DFT results

Task: estimate the rev-vdW-DF2 result for the (11-20) surface of HfZrSbAs [P-3m1] (7.7 Å film).
Answer: vacuum work function 4.3 eV

Task: estimate the PBEsol result for GdSi(010) surface [Pnma, #62] (7.7 Å film).
Answer: vacuum work function 3.3 eV